DFT results

| formula | system | theory | remark | change in adsorption energy from the clean surface (positive if weaker) [eV] |
|---|---|---|---|---|
| H2 adsorbed on Ru(10-15) already carrying 8.9 O adatoms per square nanometre | in-plane cell area 1.35 nm² | r2SCAN+rVV10//rev-vdW-DF2 | the same calculation in rev-vdW-DF2 missed its lab check on clean surfaces; it may split as it lands; the search may have missed a lower arrangement of the layer | 0.42 |
| HCOOH adsorbed on (111)-oriented rhodium after prior adsorption of 1.9 C₅H₅ groups per nm² | in-plane cell area 1.57 nm² | rev-vdW-DF2 | this method missed its lab check on clean surfaces; an adsorbed state may be short-lived; the clean surface's cell may differ in width | 0.08 |
| CHOH adsorbed on Mo(110) precovered with 6.2 O per nm² | 1.12 nm² cell | rev-vdW-DF2 | this method missed its lab check on clean surfaces; an adsorbed state may be short-lived | 0.24 |
| PF3 adsorbed on Ir(111) precovered with 5.0 P per nm² | 1.61 nm² cell | rev-vdW-DF2 | this method missed its lab check on clean surfaces; the surface itself rearranges; the layer rearranges into a higher form than its reference, and a lower one may exist; the clean surface's cell may differ in width | 0.56 |